{"formula": "Mg2Si2Zn", "sg": "P-1, triclinic", "xc": "r²SCAN", "computed VBM–CBM gap [eV]": 0.00}
{"formula": "BrIRh2Te2", "sg": "Cm, monoclinic", "xc": "HSE", "computed minimum direct band gap [eV]": 1.24, "computed band gap in the presence of spin-orbit coupling [eV]": 1.05, "computed minimum direct band gap with spin-orbit coupling [eV]": 1.09}
{"formula": "ILaO5", "sg": "C2/c, monoclinic", "xc": "r²SCAN", "hole effective mass m_h* at 2° from the (100) normal [m₀]": 2.4, "hole effective mass along [010] [m₀]": 3.2, "effective mass of holes at 2° to the c-axis [m₀]": 9.1}
{"formula": "CsNi2S3", "sg": "P-3m1, trigonal", "xc": "r²SCAN", "computed VBM–CBM gap [eV]": 0.78}
{"formula": "YBiFe6(BO3)8", "sg": "P2", "xc": "r2SCAN+U", "density of states effective mass for electrons [m₀]": 19, "effective DOS N_c (T = 300 K) [per cm³]": 2.1e+21, "separation between the lowest conduction band and the next one of the same spin [eV]": 0.00, "m_h [m₀]": 3.3, "m_dh* [m₀]": 3.0, "effective density of states in the valence band at room temperature [per cm³]": 1.3e+20}
{"formula": "Cs3Nd2HoO6", "sg": "C2/m", "xc": "r2SCAN shifted to the HSE06 gap", "remark": "4f levels left out", "lowest photon energy with direct absorption coefficient α_dir ≥ 1 μm⁻¹ [eV]": 4.06, "computed onset energy in excess of the band gap E_g [eV]": 0.11, "lowest photon energy with direct absorption coefficient α_dir ≥ 10 μm⁻¹ [eV]": 5.56, "direct absorption coefficient at 589 nm [per μm]": 0.00, "theoretical maximum power conversion efficiency of a 0.5 μm thick solar cell from direct absorption [%]": 0.0}
{"formula": "AuPd6V2", "sg": "C2/m, monoclinic", "xc": "r²SCAN", "highest spin moment in any atom-centred sphere [μB]": 1.77}
{"formula": "MnNbO6Sr2", "sg": "I4/mmm, tetragonal", "xc": "r2SCAN+U", "average electron effective mass [m₀]": 0.54}
{"formula": "AlGa2Ti9", "sg": "P4/mmm, tetragonal", "xc": "r²SCAN", "11 component of the elastic stiffness tensor in Voigt notation [GPa]": 161, "12 component of the elastic stiffness tensor in Voigt notation [GPa]": 77.7, "13 component of the elastic stiffness tensor in Voigt notation [GPa]": 89.3, "33 component of the elastic stiffness tensor in Voigt notation [GPa]": 173, "44 component of the elastic stiffness tensor in Voigt notation [GPa]": 94.5, "66 component of the elastic stiffness tensor in Voigt notation [GPa]": 96.8}
{"formula": "Au4Mg5Sn", "sg": "P4/mmm, tetragonal", "xc": "r²SCAN", "reflectance at a wavelength of 450 nm [%]": 81, "reflectance at a wavelength of 550 nm [%]": 85, "reflectance at a wavelength of 633 nm [%]": 86, "reflectance at a wavelength of 650 nm [%]": 87}
{"formula": "Br2Cl4Rb2W", "sg": "I4/mmm, tetragonal", "xc": "r2SCAN+U+rVV10", "occupied Cl 3p band center relative to the valence band maximum [eV]": -2.57}
{"formula": "NaBi2IrO6", "sg": "P21/c", "xc": "r2SCAN shifted to the HSE06 gap", "index of refraction at 61° to the a-axis for a wavelength of 589 nm": 2.17, "RI at 589 nm (along b)": 2.11, "refractive index at 589 nm at 26° to the c axis": 2.52}